## hafnium nickel silicide (HfNi2Si2) (space group I4/mmm), Li_{Ni} defect, sublattice concentration 1/10
r²SCAN+rVV10 results
electronic DOS in a window of about ±0.4 eV centered on the Fermi energy: 0.460 states/eV per atom